At the PET-OMat-S (machine-learned potential) level, ZrTa2Mo (#123) (remark: without LO-TO splitting) shows an ω_max(Γ) of 203 cm^-1.